Simulation summary

NiAl(110) with 1.1 F per nm² on its terrace, etch step *AlF2 + *F → AlF3(g) (the Al is an adatom, and takes F from the terrace), 0.92 nm² cell by r2SCAN+rVV10 (remark: not checked against measurements) → energy change on desorption of the gaseous product 1.49 eV, energy cost of releasing the gaseous product from its lowest adsorbed form found 2.18 eV
hydroxylated α-quartz SiO₂(0001) with 9.7 geminal silanols per nm², etch step (*O)2SiF(OH) + HF(g) + HF(g) → (*O)SiF2(OH) + *OH + HF(g) (HF breaking the Si-O back bond, with a second HF as the proton's relay), 1.44 nm² cell by HSE06-D3(BJ)//r2SCAN+rVV10 (remark: not checked against measurements; a better way to the gas may need less) → energy change on desorption of the gaseous product 0.52 eV
slab of Si(111) whose top-layer atoms are each capped with one H, etch step (*Si)3Si• + SF4(g) → (*Si)3SiF + SF3(g) (the dangling bond taking F from SF4), 1.15 nm² cell by HSE06-D3(BJ)//r2SCAN+rVV10 (remark: not checked against measurements; a structure isn't fully relaxed; its electronic state is in doubt) → E_des of the gaseous product 0.23 eV
clean InP(110) slab, etch step *In + *PH2 + HCl(g) → *In-Cl + PH3(g) (HCl turning PH2 into PH3; once the site has reacted with 2 HCl), 1.47 nm² cell by r2SCAN+rVV10 (remark: not checked against measurements; a better way to the gas may need less; the reference surface relaxed to a lower form) → energy change on desorption of the gaseous product 0.13 eV
Ir(111) with 1.0 Br per nm² on its terrace, etch step *IrBr2 + *Br → IrBr3(g) (the Ir is an adatom, and takes Br from the terrace), 1.02 nm² cell by r2SCAN+rVV10 (remark: not checked against measurements; the open-shell product is less sure; the product is barely a minimum) → energy change on desorption of the gaseous product 4.99 eV
hydroxylated α-Al₂O₃ substrate, (0001) face, bridging OH site density 15.3 nm⁻², reaction O-H* + Zr(NEtMe)4 → O-Zr(NEtMe)3* + HNEtMe (first ligand exchange), 1.37 nm² cell by rev-vdW-DF2//r2SCAN+rVV10 (remark: not checked against measurements; includes a rearrangement after desorption; other bonds change too) → ΔE_des of the gaseous product -0.83 eV
chlorine-passivated germanium (110) surface, reaction GeH4(g) + Cl* → GeH3* + HCl(g) (exchange with a surface group; the two bonds swap partners) at a surface Ge atom, 1.36 nm² cell by HSE06-D3(BJ)//r2SCAN+rVV10 (remark: not checked against measurements; a state may be no true minimum; includes a rearrangement after desorption; includes the strain of a crowded layer) → ΔE_des of the gaseous product -2.08 eV
Au(111) with 0.9 Br/nm² on the terrace, etch step *Au + *Br → AuBr(g) (the Au is an adatom, and takes Br from the terrace), 1.16 nm² cell by RPBE//r2SCAN+rVV10 (remark: not checked against measurements) → energy change on desorption of the gaseous product 1.20 eV
Si-terminated Ge(001)-(2×1), clean apart from the reaction site, with Si as the top atomic layer, reaction H* + H* → H2(g) (recombinative desorption) at neighbouring atoms of two dimers in one row (Si-H and Si-H), 2.56 nm² cell by rev-vdW-DF2//r2SCAN+rVV10 (remark: not checked against measurements; a bare dimer is flat rather than buckled in some state; a state with two lone dangling bonds may have a lower, spin-polarized form; includes a rearrangement after desorption) → ΔE_des of the gaseous product -0.40 eV
otherwise clean Si(001) 2×1 surface with one C atom in the nearest equivalent outermost-layer site not bonded to the site, reaction H* + H* → H2(g) (recombinative desorption) at neighbouring atoms of two dimers in one row (Si-H and Si-H), 2.36 nm² cell by r2SCAN+rVV10 (remark: not checked against measurements; a bare dimer is flat rather than buckled in some state; a state with two lone dangling bonds may have a lower, spin-polarized form; includes a rearrangement after desorption) → ΔE_des of the gaseous product -0.07 eV
clean NiO(100) slab, etch step *OH + *OH → *O + H2O(g) (H2O forming from OH and a neighbouring OH; once the site has reacted with 2 HCl), 1.38 nm² cell by HSE06-D3(BJ)//r2SCAN+rVV10 (remark: not checked against measurements; no Hubbard U) → energy change on desorption of the gaseous product -0.09 eV
Mo(110) with 5.4 Cl/nm² on the terrace, etch step *MoO2 + *Cl → MoO2Cl(g) (the Mo is an adatom, and takes Cl from the terrace), 1.12 nm² cell by r2SCAN+rVV10 (remark: not checked against measurements; the open-shell product is less sure; the product is barely a minimum) → energy change on desorption of the gaseous product 5.00 eV
β-phase Si₃N₄ (0001) surface functionalized with OH at 6.0 groups/nm² and NH at 6.0 groups/nm², etch step (*N)2(*NH)SiF + HF(g) + NH3(g) → (*N)(*NH)SiF2 + *NH + NH3(g) (HF breaking the Si-N back bond (to *N), with NH3 as the proton's relay), 1.50 nm² cell by r2SCAN+rVV10 (remark: not checked against measurements; a better way to the gas may need less; the surface is metastable, as it has a lower form) → E_des of the gaseous product 0.44 eV
aminated monoclinic HfO₂(001) surface carrying 3.8 μ-NH₂ and 3.8 μ-OH groups per nm², etch step *Hf + *NH2 + HI(g) → *Hf-I + NH3(g) (HI turning NH2 into NH3), 1.06 nm² cell by rev-vdW-DF2//r2SCAN+rVV10 (remark: not checked against measurements; a better way to the gas may need less; the surface is metastable, as it has a lower form) → energy change on desorption of the gaseous product 1.03 eV
Ru(0001), with a quarter layer of O in hcp hollows (2×2), etch step *Ru + *OH + HBr(g) → *Ru-Br + H2O(g) (HBr turning OH into H2O; once the site has reacted with 1 HBr), 1.01 nm² cell by r2SCAN+rVV10 (remark: not checked against measurements; a better way to the gas may need less; other bonds change too; the reference surface relaxed to a lower form) → energy change on desorption of the gaseous product 0.45 eV
fluorinated (1̄11) facet of m-ZrO₂ carrying 18.0 F per square nanometre, ligand transfer F* + BCl3 → Cl* + BFCl2, which hands Cl to a top Zr atom (originally bonded to 5 F and 3 O), 1.33 nm² cell by r2SCAN+rVV10 (remark: not checked against measurements; includes a rearrangement after desorption; the starting site has a lower form; the surface is metastable, as it has a lower form) → energy change on desorption of the gaseous product -0.15 eV
hydroxyl-terminated β-Ga₂O₃(010), 5.8 terminal OH and 5.8 bridging OH per nm², reaction O-H* + O-Sn(NMe2)3* → (O)2Sn(NMe2)2* + HNMe2 (later ligand exchange; following O-H* + Sn(NMe2)4 → O-Sn(NMe2)3* + HNMe2; the grafted Sn is bonded to one O and one OH of the surface), 1.37 nm² cell by HSE06-D3(BJ)//r2SCAN+rVV10 (remark: not checked against measurements) → ΔE_des of the gaseous product 1.52 eV
OH-covered a-Ta₂O₅ with 4.7 OH nm⁻², reaction O-H* + O-Hf(NMe2)3* → (O)2Hf(NMe2)2* + HNMe2 (later ligand exchange; following O-H* + Hf(NMe2)4 → O-Hf(NMe2)3* + HNMe2; the grafted Hf is bonded to one O and one OH of the surface), 1.27 nm² cell by ωB97M-V//r2SCAN+rVV10 (remark: not checked against measurements; one patch of a glass that a learned potential made) → ΔE_des of the gaseous product 1.86 eV
otherwise H-terminated GaN(0001) with one Si atom substituted at the nearest equivalent top-layer site not bonded to the reaction site, reaction CH3* + H* → CH4(g) (recombinative desorption) at two neighbouring top atoms (Ga-CH3 and Ga-H), H on three top atoms in four, 1.05 nm² cell by r2SCAN+rVV10 (remark: not checked against measurements; includes a rearrangement after desorption; its electronic state is in doubt) → ΔE_des of the gaseous product -0.25 eV
Re(0001) with 3.8 F per nm² on its terrace, etch step *ReF5 + *F → ReF6(g) (the Re is an adatom, and takes F from the terrace), 1.05 nm² cell by RPBE//r2SCAN+rVV10 (remark: not checked against measurements; the open-shell product is less sure; the product is barely a minimum) → energy change on desorption of the gaseous product 0.00 eV
Al(111) with 5.4 Cl/nm² on the terrace, etch step *AlCl + *Cl → AlCl2(g) (the Al is an adatom, and takes Cl from the terrace), 1.10 nm² cell by r2SCAN+rVV10 (remark: not checked against measurements; the open-shell product is less sure) → energy change on desorption of the gaseous product 2.21 eV
TiN(111), with a full layer of NH in the places of the next N, etch step *Ti + *NH2 + HF(g) → *Ti-F + NH3(g) (HF turning NH2 into NH3; once the site has reacted with 1 HF), 0.93 nm² cell by rev-vdW-DF2//r2SCAN+rVV10 (remark: not checked against measurements; a better way to the gas may need less) → energy change on desorption of the gaseous product 0.97 eV
bare anatase TiO₂ (101) slab, etch step *OH + *OH → *O + H2O(g) (H2O forming from OH and a neighbouring OH; once the site has reacted with 2 HF), 1.16 nm² cell by r2SCAN+rVV10 (remark: not checked against measurements; a better way to the gas may need less) → energy change on desorption of the gaseous product 0.82 eV
H-terminated Si(001)-(2×1) with one subsurface P atom directly below the reaction site, reaction H(g) + H* → H2(g) (abstraction by a radical) at a surface Si atom, 2.36 nm² cell by HSE06-D3(BJ)//r2SCAN+rVV10 (remark: not checked against measurements) → ΔE_des of the gaseous product 0.08 eV
Ta(110) with 3.3 Cl/nm² on the terrace, etch step *TaCl3 + *Cl → TaCl4(g) (the Ta is an adatom, and takes Cl from the terrace), 1.23 nm² cell by r2SCAN+rVV10 (remark: not checked against measurements; its electronic state is in doubt; the open-shell product is less sure) → energy change on desorption of the gaseous product 4.52 eV
GaN(0001), with OH on three in four of the top Ga atoms and H2O on the rest, reaction O-H* + Hf(NMe2)4 → O-Hf(NMe2)3* + HNMe2 (first ligand exchange), 1.05 nm² cell by HSE06-D3(BJ)//r2SCAN+rVV10 (remark: not checked against measurements; includes a rearrangement after desorption; other bonds change too; the polar slab has an unscreened field) → ΔE_des of the gaseous product -0.73 eV